Calculated properties

crystal  space group  system  functional  relative volume variation [%]
rhombohedral Cu₂PF  R-3m, rhombohedral  pressure: 6 GPa  DFT (PBEsol)  -5.484
trigonal ordered Mg₀.₅Zn₀.₅O  P3m1, trigonal  pressure: 2.5 GPa  DFT (PBEsol)  -1.798
trigonal ordered SnS₁.₅Se₀.₅  P3m1, trigonal  pressure: 2 GPa  PBE+D3(BJ)  -5.381
trigonal In₂AlAsSb₂  P3m1, trigonal  pressure: 6 GPa  DFT (PBEsol)  -9.209